Computed values

When the (010) surface plane of ordered Ta0.25Nb0.75O2 (Cmmm, orthorhombic) (thickness t = 10.5 Å) is calculated with PBE, the surface formation energy is 0.87 J m-2.

When the (010) surface plane of Al1 O2 Rb1 (Pna2_1, orthorhombic) (thickness t = 4.0 Å) is calculated with PBE, the surface formation energy is 1.03 J m-2.

When the (11-20) surface of δ-WN (P-6m2) (11.5 Å film) is calculated with WC (remark: doubtful: it includes the strain energy of another functional's geometry), the surface formation energy is 2.03 J m-2.

When the (11-20) surface of Ta2BP (R-3m) (10.0 Å film) is calculated with revPBE (remark: doubtful: it includes the strain energy of another functional's geometry), the surface formation energy is 2.34 J m-2.

We ran r2SCAN on the (11-20) surface plane of F1 Li2 (P-3m1, trigonal) (thickness t = 4.3 Å) (remark: doubtful: it includes the strain energy of another functional's geometry) and found that its surface formation energy is 0.53 J m-2.

When the (010) surface of MgZnO2 (Cmmm) (7.7 Å film) is calculated with MACE-MPA-0 (machine-learned potential), the surface formation energy is 2.92 J m-2.

We ran vdW-DF-C09 on the (11-20) surface plane of C1 N1 Nb1 Ti1 (R3m, rhombohedral) (thickness t = 9.3 Å) (remark: doubtful: it includes the strain energy of another functional's geometry) and found that its surface formation energy is 3.38 J m-2.

When the (100) surface of β-Ga2O3 (C2/m) (17.9 Å film) is calculated with PBEsol+D3 (remark: doubtful: it includes the strain energy of another functional's geometry), the surface formation energy is 0.86 J m-2.

We ran PBEsol on the (11-20) surface plane of N-phase NaNbO3 (thickness t = 5.5 Å) and found that its surface formation energy is 0.77 J m-2.

When the (100) surface plane of Ge2 La1 Ni2 (I4/mmm, tetragonal) (thickness t = 4.2 Å) is calculated with PBEsol, the surface formation energy is 1.39 J m-2.

When the (001) surface plane of B20 NiSi (thickness t = 6.7 Å) is calculated with MACE-MPA-0 (machine-learned potential), the surface formation energy is 1.25 J m-2.

We ran PET-OMat-S (machine-learned potential) on the (11-20) surface plane of C1 In2 Te1 (R3m, rhombohedral) (thickness t = 4.0 Å) and found that its surface formation energy is 0.35 J m-2.

When the (001) surface of MnP-type PdGe (Pnma) (9.5 Å film) is calculated with PBE, the surface formation energy is 1.19 J m-2.

We ran PBE on the (11-20) surface plane of Ca2 N1 (R-3m, rhombohedral) (thickness t = 9.0 Å) and found that its surface formation energy is 0.82 J m-2.

When the (001) surface plane of ordered Hf0.5Ti0.5N (Pmmn, orthorhombic) (thickness t = 12.5 Å) is calculated with r2SCAN+SOC (remark: doubtful: it includes the strain energy of another functional's geometry), the surface formation energy is 2.97 J m-2.

When the (10-11) surface plane of Ag1 Al1 (R-3m, rhombohedral) (thickness t = 10.2 Å) is calculated with r2SCAN (remark: doubtful: it includes the strain energy of another functional's geometry), the surface formation energy is 0.91 J m-2.

We ran PBE on the (010) surface of IrMoO5 (Amm2) (7.9 Å film) and found that its surface formation energy is 0.54 J m-2.

When the (10-10) surface plane of wurtzite InN (P6_3mc, hexagonal) (thickness t = 9.2 Å) is calculated with r2SCAN (remark: doubtful: it includes the strain energy of another functional's geometry), the surface formation energy is 1.44 J m-2.

We ran PET-OMAD-S (machine-learned potential) on the (101) surface plane of Ni1 O1 (P4_2/mmc, tetragonal) (thickness t = 12.1 Å) and found that its surface formation energy is 1.18 J m-2.

We ran PET-OMat-S+D3(BJ) (machine-learned potential) on the (110) surface plane of zinc blende GaSb (F-43m, cubic) (thickness t = 6.6 Å) and found that its surface formation energy is 0.68 J m-2.

When the (001) surface plane of Pd1 Si1 (Pmmn, orthorhombic) (thickness t = 20.0 Å) is calculated with r2SCAN+rVV10 (remark: doubtful: it includes the strain energy of another functional's geometry), the surface formation energy is 1.37 J m-2.

When the (10-10) surface plane of N3 Ti1 Zr2 (P-3m1, trigonal) (thickness t = 10.9 Å) is calculated with PBE (remark: doubtful: it includes the strain energy of another functional's geometry), the surface formation energy is 2.53 J m-2.

We ran PBEsol on the (100) surface plane of ordered Cd0.8Hg0.2Te (I-4, tetragonal) (thickness t = 5.1 Å) and found that its surface formation energy is 0.40 J m-2.

When the (100) surface plane of wurtzite-derived ZnSiN2 (thickness t = 13.1 Å) is calculated with PBE (remark: doubtful: it includes the strain energy of another functional's geometry), the surface formation energy is 1.89 J m-2.